DFT results

Crystal  Symmetry  Case  Functional  Result
Bi6 Mg1 O16 S2  C2, No. 5  N_{O}, Wyckoff position 4c at (0.12, 0.68, 0.17)  r²SCAN with HSE06 band edges  zero-phonon line (ZPL) for electron capture at q = 0 2.93 eV; relaxation energy for electron capture in charge state 0 1.21 eV; average phonon energy for electron capture in charge state 0 70 meV; lower bound on the Huang–Rhys factor S for electron capture in charge state 0 17.3; classical nonradiative multiphonon (NMP) barrier for electron capture in charge state 0 0.61 eV; luminescence peak if a centre of charge 0 captures an electron radiatively 1.72 eV
O6 P2 Pt1  Pmna, No. 53  S_{O}, Wyckoff site 8i, x = 0.11, y = 0.26, z = 0.83  r²SCAN with HSE06 band edges  zero-phonon line (ZPL) for electron capture at q = +1 3.88 eV; relaxation energy for electron capture in charge state +1 0.53 eV; average phonon energy for electron capture in charge state +1 99 meV; lower bound on the Huang–Rhys factor S for electron capture in charge state +1 5.4; classical nonradiative multiphonon (NMP) barrier for electron capture in charge state +1 5.28 eV; luminescence peak if a centre of charge +1 captures an electron radiatively 3.35 eV